DFT results

PBE0-D3(BJ)/SMD//B3LYP-D4 gives the aqueous cleavage of the Si-O bond of Si(CH3)-O at a corner of the cage Si4O6, whose other corners bear H (a cluster model of a low-k organosilicate) by HF with H3O⁺ (associative route in 1 M pre-associated etchant with 3 extra explicit solvent waters) (remark: this method missed its lab check; the change with temperature is unreliable) a log10 of the Eyring rate per bond in s⁻¹ (80 °C, 1 mol/L of preassociated etchant) of 0.0.

PBE0-D3(BJ)/SMD//B3LYP-D4 predicts that Si–N bond cleavage by aqueous OH⁻ in the silicon nitride cluster model Si(NHSiH3)F2-NHSiH3 (3 extra explicit H2O, [etchant] = 1 M, associative pathway) (remark: this method missed its lab check; the change with temperature is unreliable; ωB97M-V's Si-N barriers are far below those from measured etch rates) has a log10 of the Eyring rate per bond in s⁻¹ (80 °C, 1 mol/L of etchant) of 4.4.

DLPNO-CCSD(T)/CBS//B3LYP-D4 plus ωB97M-V/SMD solvation gives Si-H cleavage by OH⁻(aq) in SiH(SiH3)2-H (cluster model for Si) (3 extra explicit H2O, [etchant] = 1 M, associative pathway) (remark: this method missed its lab check; the change with temperature is unreliable) a log10 of the Eyring rate per bond in s⁻¹ (80 °C, 1 mol/L of etchant) of 0.1.

PBE0-D3(BJ)/SMD//B3LYP-D4 gives the aqueous oxidation of the Si-B bond of SiH2(OH)-BH3⁻ (a cluster model of boron-doped silicon) by H2O2 (one-step oxidation pathway at c_etchant = 1 M, model with 3 additional explicit H₂O) (remark: this method missed its lab check; the change with temperature is unreliable; B3LYP-D4 and ωB97M-V disagree, so the saddle may be misplaced) a log10 of the Eyring rate per bond in s⁻¹ (80 °C, 1 mol/L of etchant) of -6.3.

DLPNO-CCSD(T)/CBS//B3LYP-D4 plus ωB97M-V/SMD solvation predicts that the aqueous cleavage of the Si-Si bond of Si(OH)3-SiH3 (a cluster model of silicon) by water (2 further explicit waters, in pure water, associative path) (remark: this method missed its lab check; the change with temperature is unreliable) has a log10 of the Eyring rate per bond in s⁻¹ (80 °C, in pure water) of -4.8 and a log10 of the Eyring rate per bond in s⁻¹ (160 °C, in pure water) of -3.5.

r²SCAN-D4/SMD//B3LYP-D4 predicts that the aqueous cleavage of the Si-O bond of Si(CH3)3-OSi(OH)3 (a cluster model of a silylated oxide or low-k film) by NH2O⁻ (3 further explicit waters, etchant at 1 mol/L, associative path) (remark: this method missed its lab check; the change with temperature is unreliable) has a log10 of the Eyring rate per bond in s⁻¹ (80 °C, 1 mol/L of etchant) of -1.4.

PBE0-D3(BJ)/SMD//B3LYP-D4 predicts that the Si–Si bond-breaking reaction in H2O solution between the HF2⁻ anion and an edge SiHF-Si unit of the H-saturated Si10 cage representing a silicon (100) facet (3 extra explicit H2O, [etchant] = 1 M, associative pathway) (remark: this method missed its lab check; the change with temperature is unreliable; B3LYP-D4 and ωB97M-V disagree, so the saddle may be misplaced) has a log10 of the Eyring rate per bond in s⁻¹ (80 °C, 1 mol/L of etchant) of -0.3.

r²SCAN-D4/SMD//B3LYP-D4 predicts that the aqueous cleavage of the Ge-Ge bond of GeH2(OH)-GeH3 (a cluster model of germanium) by HF (3 further explicit waters, etchant at 1 mol/L, associative path) (remark: this method missed its lab check; the change with temperature is unreliable; ωB97M-V's barriers for Ge and SiGe are far above those from measured etch rates) has a log10 of the Eyring rate per bond in s⁻¹ (80 °C, 1 mol/L of etchant) of -8.4.